{"formula": "gas-phase dissociative ionization e⁻ + SbH(NHMe)2 → Sb(NHMe)2 + H⁺ + 2 e⁻", "xc": "ωB97M-V//ωB97X-D3(BJ)", "remark": "not checked against measurements", "thermochemical threshold energy at 0 K [eV]": 16.19}
{"formula": "Si substituting for Mo at the coincidence interface of tetragonal MoSi2(110) with two sheets of graphene", "case": "antisite coverage 1 atom per 0.71 nm², 4 surface cells matched to 13, twisted by 13.9°, graphene lattice strained 2.1% and 1.8%", "xc": "r²SCAN+rVV10", "remark": "the same calculation in r2SCAN missed its lab check; an idealized interface, with no sites tried inside the graphene", "Rice-Wang change in the work of separation per antisite atom (negative if embrittling) (antisite atom on the MoSi2 fracture surface) [eV]": -0.19, "change in the work of separation per area (antisite atom on the MoSi2 fracture surface) [J/m²]": -0.04}
{"formula": "gaseous AsO", "case": "name: arsenic monoxide", "xc": "ωB97X-D3(BJ)", "Hirshfeld charge on the As atom [e]": 0.33, "Hirshfeld charge on the O atom [e]": -0.33, "Hirshfeld spin population on the As atom": 0.77, "Hirshfeld spin population on the O atom": 0.23}
{"formula": "reaction MoCp(CO)2(NO)* → Mo(CO)2(NO)* + (Cp)* on Mo(321) precovered with 1.8 (Cp) per nm²", "case": "slab area 1.67 × 10⁻¹⁴ cm² per cell", "xc": "harmonic transition-state theory on r²SCAN+rVV10//rev-vdW-DF2", "remark": "the same calculation in rev-vdW-DF2 missed its lab check on clean surfaces' barriers; an adsorbed state may be short-lived; the barrier may be far too high, as the path may not begin at the reactant's lowest pose; may be too fast, as any rise to the separated fragments isn't counted", "log10 of the forward rate constant in s⁻¹ (200 °C)": -2.9, "log10 of the forward rate constant in s⁻¹ (300 °C)": 0.0, "log10 of the forward rate constant in s⁻¹ (400 °C)": 2.0}
{"formula": "In-Ga-Zn oxide (amorphous, 3:1:2 metal atomic ratio)", "case": "Zn atom (bonded to 4 O; 2.89 Å from the defect) at interstitial H (charge -1; as a hydroxyl; nearest metals Zn at 2.4 Å, Zn at 2.4 Å, Zn at 2.6 Å, In at 2.6 Å and In at 2.7 Å)", "xc": "HSE06 on r²SCAN geometries", "remark": "such values missed their lab check; a learned potential made the glass; it may ionize in a larger cell; metals trap two of the electrons, and in HSE06 such forms are almost never as stable as charge +1; the sign means little, as η is near 1", "quadrupole coupling C_Q of ⁶⁷Zn [MHz]": -25.1}
{"formula": "gaseous CF2I2⁺", "case": "doublet, rearranged, cation of: difluorodiiodomethane", "xc": "ωB97X-D3(BJ)", "shortest C-F distance [Å]": 1.306, "shortest C-I distance [Å]": 2.147}
{"formula": "N2H4* → 2 NH2* on NH-precovered Ru(0001) (5.9 NH/nm²)", "case": "slab area 1.02 × 10⁻¹⁴ cm² per cell", "xc": "rev-vdW-DF2", "remark": "not checked against measurements; the layer rearranges into a lower form than its reference", "reaction energy (each species adsorbed separately) [eV]": -1.72}
{"formula": "alpha-quartz SiO2", "sg": "P3221", "case": "vacancy of O next to a vacancy of Si, net spin 1 μB at charge -1 and 0 μB at charge -2", "xc": "HISS", "remark": "it has rearranged away from the named sites; this method missed its lab check", "transition level above valence band (-1/-2) [eV]": 4.80, "transition level below conduction band (-1/-2) [eV]": 4.17}
{"formula": "monoclinic HfO2(010) between TiN(001) electrodes with 3.7 more O per nm²", "case": "Ti atom (bonded to 5 N at 2.00 to 2.19 Å and 1 F at 2.21 Å; bonded to the added F; in the electrode's outer plane) at F on O's site (2.0 Å into the monoclinic HfO2(010) from the electrode's outer plane) in a stack", "xc": "r²SCAN ΔSCF", "remark": "atoms' shifts narrowly missed their lab check; one small model of the interface", "core-level Ti 2p3/2 binding energy (from the Fermi level, calibrated to one measured line) [eV]": 455.31, "core-level Ti 2p binding-energy shift (relative to the mean line inside the electrode without the defect) [eV]": 0.34}
{"formula": "single gas-phase pair of neutral S and La atoms", "case": "lowest-energy electronic solution found, vs. two non-interacting atoms", "xc": "scalar-relativistic ωB97M-V", "remark": "not checked against measurements", "interaction energy (0.25 Å apart) [eV]": 9319.3, "interaction energy (0.3 Å apart) [eV]": 6147.3, "interaction energy (0.35 Å apart) [eV]": 4132.1, "interaction energy (0.4 Å apart) [eV]": 2890.6, "interaction energy (0.45 Å apart) [eV]": 2097.5, "interaction energy (0.5 Å apart) [eV]": 1567.3}
{"formula": "S at the Σ3(111)[1-10] coherent twin boundary in fcc Ir", "case": "replacing Ir, 1.3 solute atoms per nm²", "xc": "r²SCAN + Landauer transport", "remark": "this method missed its lab check on pure metals' clean boundaries; may not be converged", "specific resistance added to the clean boundary's [fΩ m²]": 0.117, "specific resistance [fΩ m²]": 0.215, "mean electron reflection probability [%]": 28.9, "Landauer conductance per area [×10¹⁵ S/m²]": 1.345}
{"formula": "rutile TiO2 with 1 Y for Ti and 1 Ta for Ti in 8 formula units", "case": "lowest arrangement found, stress-free, space group Cm, the ideal rutile cell's axes a ≤ b, single domain at 0 K and fixed strain", "xc": "LDA", "remark": "the same calculation in r2SCAN+rVV10 missed its lab check; the cell is polar, so this may be a frozen ferroelectric's response; undoped rutile TiO2 comes out much too soft", "mean static permittivity": 113, "static permittivity along a": 119, "static permittivity along b": 119, "static permittivity along c": 99.6}
{"formula": "Pca2₁ ZrO2 with 6.25% La on cation sites, compensated by vacancies on 1.56% of O sites", "case": "film orientation (001), +2% biaxial strain, Zr30La2O63 simulation cell, one quasi-random structure", "xc": "LDA", "remark": "not checked against measurements", "mean static permittivity (at fixed strain)": 27.7, "static permittivity normal to the film (at fixed strain)": 29.1, "mean optical permittivity": 5.44, "static permittivity along the long axis a (at fixed strain)": 23.5, "static permittivity along b (at fixed strain)": 30.5, "static permittivity along the polar axis c (at fixed strain)": 29.1}
{"formula": "ZnSe", "sg": "F-43m", "case": "1/6[11-2](111) slip, slip between the narrowly spaced planes (glide set), 3% out-of-plane compression, p–V-type work against that constant normal stress counted", "xc": "PBEsol on r²SCAN geometries", "remark": "not checked against measurements", "unstable stacking fault energy (relaxed only along the normal) [mJ/m²]": 862, "fault energy after the whole slip (relaxed only along the normal) [mJ/m²]": 29.0}
{"formula": "aqueous Si–O hydrolysis (cluster: Si(OSiH3)F2-OSiH3, model for: SiO2, reagent: H2O, assisting species: H3PO4)", "case": "3 extra explicit H2O, [etchant] = 1 M, associative pathway", "xc": "r²SCAN-D4/SMD//B3LYP-D4", "remark": "this method missed its lab check; the change with temperature is unreliable", "log10 of the Eyring rate per bond in s⁻¹ (80 °C, 1 mol/L of etchant)": 3.6, "log10 of the Eyring rate per bond in s⁻¹ (160 °C, 1 mol/L of etchant)": 3.2}
{"formula": "vitreous Si2N2O", "case": "one N2 molecule, in one cell's bottleneck window, ringed by 5 Si, 4 N and 1 O, centered 1.87 Å from the nearest glass atom before guest insertion, minimum guest–host separation 2.18 Å (N–O)", "xc": "transition-state theory on r²SCAN+rVV10", "remark": "not checked against measurements; a learned potential made the glass; for the intact gas, which may also react with the glass; uncertain by an order of magnitude or more; a real film may be far more permeable", "log10 of the permeability in mol/(m s Pa) (that cell's, dilute gas, 25 °C)": -98.0, "log10 of the permeability in mol/(m s Pa) (that cell's, dilute gas, 200 °C)": -67.7, "log10 of the permeability in mol/(m s Pa) (that cell's, dilute gas, 400 °C)": -52.3, "log10 of the permeability in mol/(m s Pa) (that cell's, dilute gas, 900 °C)": -36.6}